Simulation summary

Within DFT-r2SCAN, a Ga atom (neighbours O at 1.84, 1.84 and 1.86 Å; H at 1.63 Å; nearest metal In at 3.04 Å; 1.63 Å from the defect) at an O vacancy holding two H (charge 0; as two H on metals; the missing O was bonded to 2 In, 1 Ga and 1 Zn; nearest metals Ga at 1.7 Å, Zn at 2.1 Å, In at 2.5 Å, In at 2.8 Å and Ga at 2.9 Å) in low-density amorphous structure of InGaZnO₄ at 5.53 grams per cubic centimetre (remark: not checked against measurements; a learned potential made the glass; with the core hole its sign may differ) is found to have an initial-state Ga 1s core-level binding energy shift relative to the Ga average in the defect-free film of 0.62 eV and a Ga 1s binding energy shift in the initial-state approximation, relative to the same atom without the defect of 0.35 eV.
SiO_ads on iridium (211) was studied in rev-vdW-DF2 (remark: this method missed its lab check), where its surface binding energy of the adsorbate, E_b (negative if bound) equals -3.97 eV and its E_form (ref. H₂O(g), SiH₄(g), H₂(g)) equals -2.66 eV.
Within DFT-r2SCAN, an O atom (neighbours In at 2.06 Å (which has 4 O), In at 2.06 Å (4 O), In at 2.39 Å (6 O); 3.32 Å from the defect) at interstitial H (charge -1; as H on metal; nearest metals Ga at 1.8 Å, In at 1.8 Å, In at 2.9 Å, Ga at 3.0 Å and Ga at 3.3 Å) in amorphous In-Ga-O with In:Ga = 2:1 (remark: not checked against measurements; a learned potential made the glass; usually not the lowest form at this charge; without the cell's charged background, about 0.2 eV higher per unit of positive charge; with the core hole its sign may differ) is found to have an initial-state O 1s core-level binding energy shift relative to the O average in the defect-free film of -0.28 eV and an O 1s binding energy shift in the initial-state approximation, relative to the same atom without the defect of 0.28 eV.
the AlH₂⁺ + NCO⁻ channel in the electron-impact ion-pair dissociation of gas-phase AlH₂(NCO) was studied in B2GP-PLYP-D3(BJ)//ωB97X-D3(BJ) (remark: not checked against measurements), where its thermochemical onset at 0 K equals 8.90 eV.
Within DFT-r2SCAN, B-doped wurtzite Al₀.₇₅Sc₀.₂₅N with B on 8.33% of cation sites ((0001) film, biaxial strain ε = -2%, one Al₃₂Sc₁₂B₄N₄₈ quasirandom cell, no domain walls) (remark: not checked against measurements) is found to have a stiffness coefficient C11 of 323 GPa, a stiffness coefficient C12 of 154 GPa, a stiffness coefficient C13 of 126 GPa, a stiffness coefficient C33 of 296 GPa and a stiffness coefficient C44 of 88 GPa.
Within scalar-relativistic Hartree-Fock, the isolated neutral Zn–Bi diatomic system (lowest unrestricted SCF solution located) (remark: unlike r2SCAN's) is found to have a number of unpaired electrons (n_α − n_β) at r = 2.2 Å of 3.
a freestanding (001)-oriented HfO₂ thin film 8 cation layers thick, cut from the ferroelectric orthorhombic Pca2_1 phase (P along c, 1 F⁻ adsorbed on the P+ surface and 1 F substituting for O on the P− surface per 26 Å²) was studied in r²SCAN on r²SCAN+rVV10 geometries (remark: not checked against measurements; rough, as the bare film leaves this phase), where its reaction energy per pair of surface charges added to the bare film, consuming HF and releasing H₂O (negative = favorable) equals -1.147 eV.
An O atom (bonded to 2 In and 2 Ga; to 2 In and 1 Ga without the defect; 3.28 Å from the defect) at interstitial H (charge +1; as a hydroxyl; nearest metals Ga at 2.3 Å, Ga at 2.4 Å, Ga at 2.6 Å, Zn at 2.7 Å and In at 2.7 Å) in a-InGaZnO (In:Ga:Zn = 2:2:1) was studied in DFT-r2SCAN (remark: such values missed their lab check; a learned potential made the glass), where its C_Q(¹⁷O) equals -3.18 MHz and its electric-field-gradient (EFG) asymmetry η equals 0.85.
Within ωB97M(2)//PBE0-D3(BJ), the gas-phase reaction RhCl(cod) → Rh(cod) + Cl (cod: 1,5-cyclooctadiene) (remark: not checked against measurements) is found to have a bond-breaking enthalpy at 298 K of 410.3 kJ mol⁻¹.
Within r²SCAN on r²SCAN+rVV10 geometries, a C atom (bonded to O and Mo; C-O 1.14 Å, C-Mo 2.11 Å; one of 2 alike) of intact adsorbed Mo(CO)6 on clean Si(100)-p(2×2) surface with asymmetric dimers (adsorbate coverage of 0.85 per nm²) (remark: at best metastable, as a reacted form is lower; less sure, as electrons probably drifted into a level that the hole pulls down) is found to have a Bader charge on C in the core-hole state, including the charge of the hole of 0.42 e and a ΔN_Bader of the adsorbate (core-hole state minus ground state, overestimates charge transfer) of 0.30.
Within optB88-vdW//rev-vdW-DF2, an adlayer of atomic Mo on Mo/N-terminated β-Mo2N(001) (A = 1.08 nm²) (remark: not checked against measurements; lies above a mixture of thinner and denser layers in rev-vdW-DF2) is found to have an adlayer formation energy per adsorbate at 3.7/nm², with bulk Mo as the reference state of 1.26 eV, an adlayer formation energy per adsorbate at 5.6/nm², with bulk Mo as the reference state of 1.08 eV, an adlayer formation energy per adsorbate at 13.0/nm², with bulk Mo as the reference state of 0.77 eV and an adlayer formation energy per adsorbate at 16.7/nm², with bulk Mo as the reference state of 0.54 eV.
the prereaction complex for the addition VOCl₃(g) + N₂H₄(g) → V(NH₂NH)(OH)Cl₃(g) (S = 0) was studied in ωB97X-D3(BJ), where its entropy minus the summed entropies of the isolated reactants, all at 1 bar and 298 K equals -158.5 J/(mol K) and its total Hirshfeld charge of the reactant 1 fragment equals -0.29 e.
the reaction HF + Si(OH)₃(OB(OH)₂) → BF(OH)₂ + Si(OH)₄ in aqueous solution (un-ionized molecules at 1 M in pure water, without explicit solvation) was studied in ωB97M-V/SMD//B3LYP-D4 (remark: ωB97M-V favors borates' fluorination far too much, to judge by measurements; the continuum hydrates HF too weakly), where its ΔG_rxn at 25 °C equals -24.8 kJ mol⁻¹ and its electronic reaction energy ΔE equals -15.8 kJ mol⁻¹.
Within r²SCAN+rVV10//rev-vdW-DF2, the dissociation step Al(CH₃CH(CH₃)O)Cl₂_ads → Al(CH₃CH(CH₃)O)Cl_ads + Cl_ads at the Al-terminated (110) facet of Al₃Ti (remark: the same calculation in rev-vdW-DF2 missed its lab check; the top lies below the separated reactants or products) is found to have an activation energy from the adsorbed reactant of 0.31 eV and a transition-state energy relative to the gas-phase reactant of -2.51 eV.
one titanium atom on an unsupported, defect-free monolayer of 1T-PtSe₂ was studied in RPBE on r²SCAN+rVV10 geometries (remark: not checked against measurements; may not be converged; a trap on the path costs more to leave), where its out-of-plane migration barrier through the layer from the landing site equals 0.14 eV.
Within PBE0-D3(BJ)//ωB97X-D3(BJ), the gas-phase ion-pair formation e⁻ + SnF4(NMe3) → SnF3(NMe3)⁺ + F⁻ + e⁻ (remark: not checked against measurements) is found to have a thermochemical onset at 0 K of 8.61 eV.
aluminum interstitial in amorphous Zn₂SiO₄ (q = +3, midgap Fermi level, mean over the most stable site in each supercell) was studied in PBEsol on r²SCAN geometries (remark: not checked against measurements; a learned potential made the glass), where its E_sol (ref. bulk Al) equals -5.23 eV and its solution energy referenced to the isolated Al atom equals -9.04 eV.
Within LAK on r²SCAN geometries, an O atom (bonded to 3 In and 1 Zn; 2.80 Å from the defect) at interstitial H (charge -1; as a hydroxyl; nearest metals In at 2.5 Å, In at 2.6 Å, In at 2.6 Å, In at 2.7 Å and Zn at 3.4 Å) in amorphous In-Ga-Zn oxide (In:Ga:Zn = 5:1:3) (remark: such values missed their lab check; a learned potential made the glass; it may ionize in a larger cell; metals trap two of the electrons, and in HSE06 such forms are almost never as stable as charge +1; includes a lasting rearrangement of the glass) is found to have a C_Q(¹⁷O) of -2.21 MHz.
the gas-phase dissociation TiCl3(SMe) → TiCl3 + SMe was studied in CCSD(T)//ωB97X-D3(BJ) (remark: not checked against measurements; some of this molecule's thresholds have a large triples correction), where its bond dissociation energy at 0 K equals 2.87 eV.
Within DFT-r2SCAN, Cu hopping between interstitial positions in rhombohedral perovskite AlLaO₃ (path: the lowest for long-range travel, charge +1) (remark: rough, as the host's stress is far from linear; a rival form or path lies close; an unconfirmed saddle; it may have changed its form; not checked against measurements) is found to have an activation energy for migration in the most favorable orientation, uniaxially stressed along [100] to -1% strain of 1.171 eV and an activation energy for migration in the most favorable orientation, uniaxially stressed along [100] to +1% strain of 1.174 eV.
Within DFT-HSE06, interstitial Co in wurtzite CdS (P63mc) is found to have a Co–S nearest-neighbour bond length for charge +2 of 2.30 Å and a Co–S nearest-neighbour bond length for charge +1 of 2.31 Å.
Within r²SCAN-D4//ωB97X-D3(BJ), the gas-phase dissociative electron attachment e⁻ + ZrCl3(NMe2) → ZrCl3⁻ + NMe2 (remark: not checked against measurements; a ground state's spin is unsure) is found to have a thermochemical onset at 0 K of 2.41 eV.
Within r²SCAN+rVV10, Ca-doped monoclinic Hf₀.₅Zr₀.₅O₂ (P21/c) with Ca on 6.25% of cation sites and charge-compensating vacancies on 3.12% of O sites (epitaxially strained to the (001) plane of the polar phase at 0% biaxial strain, in its own lowest-energy orientation, single Hf₁₅Zr₁₅Ca₂O₆₂ SQS) is found to have an effective CN of Ca of 5.8, an average bond length l_av of Ca of 2.279 Å, an effective CN of Hf of 6.6, an average bond length l_av of Hf of 2.120 Å, an effective CN of Zr of 6.5 and an average bond length l_av of Zr of 2.132 Å.
Within r²SCAN+rVV10, Ti-doped tetragonal HfO₂ (P42/nmc) with 12.5% of the cation sites substituted (epitaxially strained to the (111) plane of the polar phase at -2% biaxial strain, in its own lowest-energy orientation, single Hf₂₈Ti₄O₆₄ SQS) (remark: the tetragonal cell is distorted, and is tetragonal only on average; the atoms moved further after the cell was relaxed, which leaves some stress) is found to have a volume/cation of 32.71 Å3 and a mean in-plane stress (tensile positive) of -2.7 GPa.